When a 4-layer stack of MoSi2N4 in AbBcBbA BcCaCcB CaAbAaC BcCaCcB stacking (sites lettered from the bottom, anions in capitals) is calculated with HSE06 on r²SCAN+rVV10 geometries (remark: not checked against measurements), the computed E_gap is 2.11 eV.